When wurtzite AlN with Zn on 8.33% of the cation sites and Ti on 8.33% of the cation sites (stress-free, one quasi-random Al40Zn4Ti4N48 cell, lowest unconstrained path found for polarization reversal in 48 formula units) is calculated with r2SCAN+rVV10 (remark: not checked against measurements), the polarisation switching barrier is 81.0 meV per formula unit.

When wurtzite GaN with Sc on 33.3% of the cation sites, with the dopants filling whole columns along c (stress-free, Ga32Sc16N48 cell, uniform polarization reversal through the layered hexagonal structure) is calculated with HSE06 on r2SCAN+rVV10 geometries (remark: not checked against measurements), the polarisation switching barrier is 220.5 meV per formula unit.

We ran GGA-PBEsol on polar o-Hf$_{0.5}$Zr$_{0.5}$O$_2$ with 6.25% of the cations replaced by Sn (no applied stress, one quasirandom Hf$_{15}$Zr$_{15}$Sn$_2$O$_{64}$ supercell, single-domain homogeneous reversal, Pbcm-mediated, O crossing from one side of the cation planes to the other) (remark: not checked against measurements) and found that its polarisation switching barrier is 151.6 meV per formula unit, its energy offset of the reversed-polarization state from the starting state, without dopant migration is 0.5 meV per formula unit and its P$_s$ = ΔP/2 along the c axis is 68.6 μC cm⁻².

When wurtzite AlN alloyed with Er at 8.33% of the cation sites (0 GPa, one Al$_{44}$Er$_4$N$_{48}$ quasirandom supercell, lowest of the unconstrained ferroelectric switching paths found, 48 formula units) is calculated with LDA (remark: not checked against measurements), the polarisation switching barrier is 76.6 meV per formula unit.